{"compound": "VSiF6", "space_group": "R-3", "method": "PBEsol, on the structure from r²SCAN+U, of the electrons alone", "n (PBEsol)": 1.522, "PBEsol birefringence": 0.020}
{"compound": "Y3C4S", "space_group": "Immm", "method": "r2SCAN", "modulus of rigidity [GPa]": 56, "Young's modulus [GPa]": 145}
{"compound": "V5Si3N", "space_group": "P6_3/mcm", "method": "r2SCAN", "net magnetic moment μ [μB per atom]": 0.00}
{"compound": "Pd2SbSe3", "space_group": "P21", "method": "r2SCAN", "ρ_calc [g cm⁻³]": 7.51, "formation energy with respect to competing phases [meV/atom]": 39, "cohesion energy [eV per atom]": 3.40, "density of states at the Fermi energy [per eV per atom]": 0.51}
{"compound": "RhTe6Br3", "space_group": "R-3c", "method": "PBE", "ρ_calc [g cm⁻³]": 5.23, "formation energy with respect to competing phases [meV/atom]": -51, "cohesion energy [eV per atom]": 2.76}
{"compound": "AlKCs2Sb2", "space_group": "Ibam", "method": "PBE", "atomic volume [Å3/atom]": 42.8}
{"compound": "InCd2Ni3", "space_group": "P6/mmm", "method": "r2SCAN", "atomic volume [Å3/atom]": 16.9}
{"compound": "CaIn2S4", "space_group": "R-3m", "method": "r2SCAN", "high-frequency dielectric constant ε∞ (r2SCAN)": 5.16}
{"compound": "VMnCl6", "space_group": "Fdd2", "method": "PBE", "atomic volume [Å3/atom]": 25.8}
{"compound": "parkerite (Bi2Ni3S2)", "method": "r2SCAN", "ΔEf [eV per atom]": -0.30}
{"compound": "AlW2Si3", "space_group": "P4mm", "method": "r2SCAN", "ΔEf [eV per atom]": -0.27}
{"compound": "LiSrAlF6", "space_group": "P-31c", "method": "r²SCAN+rVV10", "ρ_calc [g cm⁻³]": 3.48, "formation energy with respect to competing phases [meV/atom]": 7, "cohesion energy [eV per atom]": 5.30, "expt.": "density 3.45 g/cm³ (trigonal, 300 K)"}